Computed values

At the SG4 level, BaRhIrSi$_2$ [I$\bar{4}$m2, No. 119] shows a formation energy from the elements of -0.86 eV per atom.
At the vdW-DF-cx level, BaMg$_2$AuZn [I4mm, No. 107] (remark: doubtful: it includes the strain energy of another functional's geometry) shows a formation energy from the elements of -0.38 eV per atom.
According to DFT-HSE06, AuPd$_2$In [P4/mmm, No. 123] (remark: doubtful: it includes the strain energy of another functional's geometry) has a formation energy from the elements of -0.59 eV per atom.
At the DFT (LDA) level, Nb$_4$GaSiN$_2$ [P$\bar{6}$m2, No. 187] (remark: doubtful: it includes the strain energy of another functional's geometry) shows a formation energy from the elements of -0.94 eV per atom.